formula  case  theory  remark  ⁷¹Ga quadrupole coupling C_Q (eQV_zz/h) [MHz]
amorphous InGaZnO4  Ga atom (bonded to 5 O; 3.99 Å from the defect) at an O vacancy holding one H (charge -1; as H on metal; the missing O was bonded to 1 In, 1 Ga and 1 Zn; nearest metals In at 1.8 Å, Zn at 1.9 Å, Ga at 2.1 Å, In at 2.7 Å and In at 3.5 Å)  HSE06 on r2SCAN geometries  such values missed their lab check; a learned potential made the glass; it may ionize in a larger cell; metals trap two of the electrons, and in HSE06 such forms are almost never as stable as charge +1  -26.8